Task: estimate the WC result for CaLa2Zn (space group P4mm).
Answer: average DOS within approximately ±0.2 eV of the Fermi level 1.230 states/eV per atom and Fermi velocity averaged over the Fermi surface 2.678 10⁵ m/s

Task: estimate the LDA result for Co2Al2Si (space group P-3m1).
Answer: average DOS within approximately ±0.2 eV of the Fermi level 0.587 states/eV per atom

Q: What does r²SCAN give for Hf3CB2 (space group I4/mmm)?
A: The average DOS within approximately ±0.2 eV of the Fermi level is 0.395 states/eV per atom, the intraband plasma frequency ω_p (isotropic average) is 6.246 eV, the intraband plasma frequency ω_p (E ∥ ab) is 6.358 eV, the c-axis Drude plasma frequency is 6.015 eV, the ρ_0λ averaged over transport directions is 9.132 10⁻¹⁶ Ω m² and the ρλ figure of merit for basal-plane transport is 8.851 10⁻¹⁶ Ω m².

Task: estimate the SOGGA result for ScAg5Si (space group P4/mmm).
Answer: average DOS within approximately ±0.2 eV of the Fermi level 0.492 states/eV per atom

Q: What does AM05 give for CaZnCu (space group P4/nmm)?
A: The average DOS within approximately ±0.2 eV of the Fermi level is 0.485 states/eV per atom.

Task: estimate the HSE06 result for ordered Ti0.5Zr0.5Si (space group C2/m).
Answer: average DOS within approximately ±0.2 eV of the Fermi level 0.370 states/eV per atom and Fermi velocity averaged over the Fermi surface 5.346 10⁵ m/s

Task: estimate the r²SCAN result for Ti2S (space group P63/mmc) (on the lattice of Zr2S).
Answer: average DOS within approximately ±0.2 eV of the Fermi level 0.933 states/eV per atom, intraband plasma frequency ω_p (isotropic average) 1.999 eV, intraband plasma frequency ω_p (E ∥ ab) 1.892 eV, c-axis Drude plasma frequency 2.197 eV, ρ_0λ averaged over transport directions 28.20 10⁻¹⁶ Ω m² and ρλ figure of merit for basal-plane transport 30.20 10⁻¹⁶ Ω m²

Q: What does LDA give for ZrTi2Se6 (space group R-3) (+4.5% biaxial strain in the (0001) plane)?
A: The average DOS within approximately ±0.2 eV of the Fermi level is 0.431 states/eV per atom.